Computed values

Sn2CGe (R3m, rhombohedral), -1% (10-10) biaxial strain by PBE -> density of states within about 0.2 eV of the Fermi level 0.184 states/eV per atom, mean Fermi velocity 4.310 10⁵ m/s, energy relative to the unstrained cell 1.833 meV/atom, mean in-plane stress, positive in tension -1.273 GPa
NbW (Cmme, orthorhombic) by PW91 -> density of states within about 0.2 eV of the Fermi level 0.641 states/eV per atom
Fe3NiP4 (Pm), +3% uniaxial strain along [100], other dimensions held by optB88-vdW -> density of states within about 0.2 eV of the Fermi level 0.427 states/eV per atom, energy relative to the unstrained cell 11.51 meV/atom, uniaxial stress, positive in tension 10.08 GPa
VSnAs2Cl2 (P2/m, monoclinic), under 1 GPa pressure by LDA -> density of states within about 0.2 eV of the Fermi level 0.570 states/eV per atom, spin polarisation near the Fermi level 28.31 %, largest spin moment on one atom 0.466 μB
NiAs-type NiTe (P63/mmc), -1% uniaxial strain along [0001] by r2SCAN -> density of states within about 0.2 eV of the Fermi level 0.583 states/eV per atom
Ti2SiGe (Pmma, orthorhombic), +3% (100) biaxial strain by PBEsol -> density of states within about 0.2 eV of the Fermi level 0.434 states/eV per atom, energy relative to the unstrained cell 8.105 meV/atom, mean in-plane stress, positive in tension 3.236 GPa
CuCo3 (P-6m2, hexagonal), [1-100]–[0001] shear strain: +3.38% by PBEsol -> density of states within about 0.2 eV of the Fermi level 1.032 states/eV per atom, mean Fermi velocity 2.725 10⁵ m/s, spin polarisation near the Fermi level -67.14 %, largest spin moment on one atom 1.650 μB, energy relative to the unstrained cell 2.750 meV/atom, shear stress 2.426 GPa
NiC6 (P6/mmm, hexagonal) by PBEsol -> density of states within about 0.2 eV of the Fermi level 0.064 states/eV per atom
Cd3B2Ge3C2 (P-6m2, hexagonal), under 3 GPa pressure by PBEsol -> density of states within about 0.2 eV of the Fermi level 0.315 states/eV per atom
WN (P63/mmc), -3% biaxial strain in the (0001) plane by r2SCAN -> density of states within about 0.2 eV of the Fermi level 0.304 states/eV per atom, energy relative to the unstrained cell 52.21 meV/atom, mean in-plane stress, positive in tension -29.08 GPa
HfTiGe2 (Cmmm, orthorhombic) by PBE -> density of states within about 0.2 eV of the Fermi level 0.505 states/eV per atom
BaCuSnO4 (I4mm, tetragonal), under 2.5 GPa pressure by PBE+D3(BJ) (remark: doubtful) -> density of states within about 0.2 eV of the Fermi level 0.139 states/eV per atom
D023 hafnium trialuminide by PBE -> density of states within about 0.2 eV of the Fermi level 0.297 states/eV per atom, shear modulus (Hill average) 81.84 GPa, Young's modulus (Hill average) 195.0 GPa, elastic constant C11 206.5 GPa, elastic constant C12 65.63 GPa, elastic constant C13 50.10 GPa
HfZrN2 (P-6m2, hexagonal), -3% (0001) biaxial strain, out-of-plane dimension fixed by PBE -> density of states within about 0.2 eV of the Fermi level 0.265 states/eV per atom
Sn2S3Te (P3m1, trigonal) by LDA -> density of states within about 0.2 eV of the Fermi level 0.387 states/eV per atom
1T-platinum diselenide, -4.5% (0001) biaxial strain, out-of-plane dimension fixed by LDA+SOC -> density of states within about 0.2 eV of the Fermi level 0.277 states/eV per atom
L11 PtCu (R-3m, rhombohedral) by PBE -> density of states within about 0.2 eV of the Fermi level 0.428 states/eV per atom, mean Fermi velocity 7.388 10⁵ m/s
Cr4C3N (Pm-3m, cubic), same cell size and shape as Nb4C3N by PBEsol -> density of states within about 0.2 eV of the Fermi level 0.535 states/eV per atom, spin polarisation near the Fermi level 57.09 %, largest spin moment on one atom 2.401 μB
MnCoS2 (R-3m, rhombohedral), +2% [0001] uniaxial strain, lateral dimensions fixed by TPSS -> density of states within about 0.2 eV of the Fermi level 0.530 states/eV per atom, mean Fermi velocity 4.287 10⁵ m/s, spin polarisation near the Fermi level 0.80 %, largest spin moment on one atom 3.996 μB
ZrTiSe3Te, sheet by WC -> density of states within about 0.2 eV of the Fermi level 0.262 states/eV per atom
RuCoPtSi6 (Imm2, orthorhombic) by WC -> density of states within about 0.2 eV of the Fermi level 0.370 states/eV per atom
AgLiO (P63/mmc, hexagonal), same cell size and shape as NaLiO by optB88-vdW (remark: doubtful) -> density of states within about 0.2 eV of the Fermi level 0.121 states/eV per atom
CdMg2Bi2 (P-3m1) by r2SCAN -> density of states within about 0.2 eV of the Fermi level 0.199 states/eV per atom, elastic constant C11 58.11 GPa, elastic constant C12 41.13 GPa, elastic constant C13 25.57 GPa, elastic constant C33 67.59 GPa, elastic constant C44 1.20 GPa
Hf2CS2 (I4/mmm, tetragonal) by LAK -> density of states within about 0.2 eV of the Fermi level 0.058 states/eV per atom
Co2PtPd (Pmmm, orthorhombic), -1.5% (001) biaxial strain by PBEsol -> density of states within about 0.2 eV of the Fermi level 1.157 states/eV per atom, mean Fermi velocity 3.117 10⁵ m/s, spin polarisation near the Fermi level -67.10 %, largest spin moment on one atom 1.809 μB, mean in-plane stress, positive in tension -7.259 GPa
BiSbSe3 (Immm, orthorhombic) by PBEsol -> density of states within about 0.2 eV of the Fermi level 0.512 states/eV per atom
CoCu2Ni (Cm) by PBE -> density of states within about 0.2 eV of the Fermi level 0.913 states/eV per atom, mean Fermi velocity 2.643 10⁵ m/s, spin polarisation near the Fermi level -61.81 %, largest spin moment on one atom 1.596 μB
Pt4Pd (R-3m, rhombohedral), +0.8% (0001) biaxial strain by rev-vdW-DF2 -> density of states within about 0.2 eV of the Fermi level 1.888 states/eV per atom
CSi3 (P3m1), -0.5% uniaxial strain along [0001] by PBE -> density of states within about 0.2 eV of the Fermi level 0.213 states/eV per atom, mean Fermi velocity 4.825 10⁵ m/s, energy relative to the unstrained cell 0.293 meV/atom, uniaxial stress, positive in tension -1.402 GPa
Ag3In3SnSb (Pm), +2.4% biaxial strain in the (010) plane, other dimensions held by LDA -> density of states within about 0.2 eV of the Fermi level 0.359 states/eV per atom, energy relative to the unstrained cell 10.24 meV/atom, mean in-plane stress, positive in tension 2.776 GPa
NaBi (P4/mmm, tetragonal), under 0.5 GPa pressure by PBEsol -> density of states within about 0.2 eV of the Fermi level 0.353 states/eV per atom, mean Fermi velocity 10.76 10⁵ m/s
Hf2Zr2TiN5 (R-3m, rhombohedral) by rev-vdW-DF2 (remark: doubtful: the k-mesh, or the interpolation on it, may be too coarse) -> density of states within about 0.2 eV of the Fermi level 0.358 states/eV per atom